{"formula": "substitutional aluminum defect (Al_In) near the interface of bixbyite In2O3(001) capped with amorphous Al2O3", "case": "in the bixbyite In2O3 region, d = 6.6 Å from interface 1", "xc": "HISS", "remark": "one site in one model; a metastable level in HSE06; involves a charge at which the stack's own anions bond to each other; the same calculation in HSE06 missed its lab check", "transition level above valence band of bixbyite In2O3 (+2/+1) [eV]": 2.02}